First-principles data

monoclinic Mn2Ni4Zn3 [C2/m, monoclinic] / DFT-HSE06 / electronic density of states near the Fermi level (within about 0.2 eV) 0.304 states/eV per atom / spin polarisation near the Fermi level -25.31 % / largest local magnetic moment (spin contribution) 3.982 μ_B
chalcopyrite AgAlS2 [I-42d, tetragonal], substitutional Ti on the Ag site, 1 of 10 replaced / DFT-PBEsol / M_tot per cell 2.926 μ_B / largest local magnetic moment (spin contribution) 1.613 μ_B
orthorhombic Ta2W5Mo [Pbam, orthorhombic], neutral W-site vacancy (site 2 of 3), 32-atom supercell, referenced to the pure elements / MACE-MPA-0 (machine-learned potential) / E_f 4.15 eV
rhombohedral LiFeO3 [R-3, rhombohedral], neutral H interstitial, 40-atom simulation cell / DFT-r2SCAN / maximum host-atom displacement 0.216 angstrom
orthorhombic Y2GeAs(001) surface [Cmcm, orthorhombic], 4.0 Å thick film / DFT-r2SCAN / E_vac − E_CBM 2.89 eV
rhombohedral CsRbSrSe2O8 [R3m, rhombohedral] / PBE0 (remark: doubtful: it includes the strain energy of another functional's geometry) / ΔE_mix vs. R-3m Rb2SrSe2O8 and R-3m Cs2SrSe2O8 3.098 meV per atom
orthorhombic Mn3P(001) surface [Cmcm, orthorhombic], 5.2 Å thick film / DFT-HSE06 (remark: not the ground state) / E_vac − E_F 3.80 eV
cubic MnCoPtGa [F-43m, cubic] / DFT (LDA) / calculated band gap 0.00 eV
monoclinic Y3Zn2Ga4 [C2/m, monoclinic], substitutional In on the Ga site (next to 2 Ga and 1 Zn), 1 of 12 replaced / DFT-r2SCAN / substitutional energy 0.50 eV
rhombohedral Y3ZrO [R-3m, rhombohedral], substitutional Hf on the Zr site, 1 of 7 replaced / DFT-r2SCAN / substitutional energy 0.20 eV
monoclinic Rh7Pt5 [C2/m, monoclinic] / DFT (LDA) / electronic density of states near the Fermi level (within about 0.4 eV) 1.538 states/eV per atom
tetragonal Ti2CrCN2 [I4mm, tetragonal], neutral Cr-site vacancy, 30-atom supercell, referenced to the pure elements / MACE-MPA-0 (machine-learned potential) (remark: not the ground state) / E_f 1.82 eV
monoclinic Mg2HgTe3 [Cc, monoclinic] / MACE-MPA-0 (machine-learned potential) / bulk modulus K 34 GPa
monoclinic In2GeSiO7 [Cm, monoclinic], neutral Si-site vacancy, 44-atom simulation cell / DFT-PBEsol (remark: doubtful: the cell isn't fully relaxed) / M_tot per cell 2 μ_B / largest local magnetic moment (spin contribution) 0.697 μ_B
cubic PtAg3 [Pm-3m, cubic], substitutional Ir on the Pt site, 1 of 8 replaced / BLYP / electronic density of states near the Fermi level (within about 0.4 eV) 0.416 states/eV per atom
tetragonal YNi4Sn6(001) surface [I-42m, tetragonal], 13.9 Å thick film / DFT-PBEsol / electronic density of states near the Fermi level (within about 0.2 eV) 0.531 states/eV per atom